Within r²SCAN, orthorhombic KRhNpS3 [Cmcm] is found to have a magnetic moment of 0.0 μB per atom.

BaPa4O10 [I4/mmm] was studied in r²SCAN, where its magnetic moment equals 0.1 μB per atom.

Within r²SCAN, HfNbCr [Imma] is found to have a magnetic moment of 0.0 μB per atom.

Within r2SCAN+rVV10, Gd(OH)2Cl [Pnma] is found to have a magnetic moment of 0.6 μB per atom.

Within r2SCAN+U, monoclinic CsK4Pu3O12 [C2/m] is found to have a magnetic moment of 0.1 μB per atom.

Nb4FeSi [I422] was studied in r²SCAN, where its magnetic moment equals 0.0 μB per atom.

Within r²SCAN, Mn2Ni3Ga [P-3m1] is found to have a magnetic moment of 1.6 μB per atom.

Within r²SCAN, Ag2IrF6 [P42/mnm] is found to have a magnetic moment of 0.0 μB per atom.

Within r2SCAN+U, monoclinic CsPuIrO6 [C2/m] is found to have a magnetic moment of 0.1 μB per atom.

tetragonal Mo2MnGaN [P4/mmm] was studied in r²SCAN, where its magnetic moment equals 0.4 μB per atom.

monoclinic Na2CuF4 [P2_1/c] was studied in r²SCAN, where its magnetic moment equals 0.0 μB per atom.

Within r²SCAN, Ba6RuAu [R-3] is found to have a magnetic moment of 0.1 μB per atom.